When trigonal AgCuRu (P3m1, trigonal) is calculated with PET-OMat-S (machine-learned potential), the elastic constant C44 is 44.82 GPa, the Poisson's ratio (Hill average) is 0.336, the longitudinal speed of sound in a polycrystal is 4.818 km/s, the transverse speed of sound in a polycrystal is 2.397 km/s and the elastic Debye temperature is 328.6 K.

When PbSi3CGe3 (Cm) is calculated with PET-MAD-S 1.6 (machine-learned potential) (remark: without LO-TO splitting), the highest zone-center phonon is 720 cm-1.

We ran DFT (LDA) on trigonal MnO6Zn5 (P3m1, trigonal) (remark: doubtful: it includes the strain energy of another functional's geometry) and found that its formation energy is -1.62 eV/atom.

We ran optB88-vdW on monoclinic Pd2Se3Te (Pc, monoclinic) and found that its density of states within about 0.4 eV of the Fermi level is 0.581 states/eV per atom.